Crystal  System  Functional  Remark  Intrinsic activation energy of the surface step, from the adsorbed reactant [eV]
the reaction SiHF* → SiF* + H* on Rh(111)  -  rev-vdW-DF2  this method missed its lab check; the saddle is mainly another motion than the bond's breaking  0.01
CH3NCH(ads) → CH3NC(ads) + H(ads) on Si-terminated RhSi(011) (MnP type, axes b < a < c)  -  r²SCAN+rVV10//rev-vdW-DF2  the same calculation in rev-vdW-DF2 missed its lab check  1.32
dissociation of adsorbed CHOH into adsorbed COH and H on Pt(111)  -  optB88-vdW//rev-vdW-DF2  the same calculation in rev-vdW-DF2 missed its lab check  0.60
elementary reaction Ru(acac)3(ads) → Ru(acac)2(ads) + acac(ads) on the Ru(0001) surface  acac: acetylacetonate  optB88-vdW//rev-vdW-DF2  the same calculation in rev-vdW-DF2 missed its lab check; an adsorbed state has a lower form, perhaps behind a barrier; DFT didn't follow the whole path  0.22